DFT results

crystal  space group  system  functional  remark  net spin magnetic moment per cell [μB]  largest atomic spin magnetic moment [μB]
CdIn2S2Se2  C2  Pb substituting for In (site 1 of 2), 1 in 10  PBEsol  -  0.926  0.146
Cu2ZnSnS4  I-4  Mn substituting for Zn, 1 in 4  PBEsol  -  4.961  3.959
PoSbBr  P3m1  Ta substituting for Po, 1 in 9  rVV10  doubtful: the moment doesn't fit the electron count, so bands are partly filled on this k-mesh  0.504  0.167
Hf2 S6 Ti1  -  V_Ti^{0} in a sheet, calculated in a cell of 36 atoms  r2SCAN+D3(BJ)  doubtful: the moment doesn't fit the electron count, so bands are partly filled on this k-mesh  3  0.382
Ge1 Sb4 Se7  P-3m1  Cl_Se (site 3 of 4), sublattice concentration 1/28  r2SCAN+rVV10  doubtful: the moment doesn't fit the electron count, so bands are partly filled on this k-mesh  0.623  0.041
Cu2 Fe1 Se4 Si1  Fmm2  V_Si^{0}, calculated in a cell of 32 atoms  vdW-DF2  doubtful: the moment doesn't fit the electron count, so bands are partly filled on this k-mesh  1.35  2.973
O5 Ta2  Cmmm  Sn_Ta, dopant: Sn, 25%  r2SCAN  -  1  0.156
K2 Te5  C2/m  Sb_Te (4-fold site), sublattice concentration 1/20  r2SCAN+D4  doubtful: the moment doesn't fit the electron count, so bands are partly filled on this k-mesh  0.750  0.063
Cd3 Mg2 S6 Zn1  P3m1  Ag_Cd (site 1 of 3), sublattice concentration 1/12  PBEsol  doubtful: the moment doesn't fit the electron count, so bands are partly filled on this k-mesh  0.532  0.107
Ca1 O4 S1  I41/a  V_Ca^{0}, calculated in a cell of 24 atoms  LDA  -  1.997  0.199
As2 Ga1 In5 Sb4  Cm  Ti_In (site 2 of 5), sublattice concentration 1/15  vdW-DF  doubtful: the moment doesn't fit the electron count, so bands are partly filled on this k-mesh  0.833  0.887
Cs2ScCl5  P4/mmm  S substituting for Cl (6-fold site), 1 in 20  PBEsol  -  1  0.364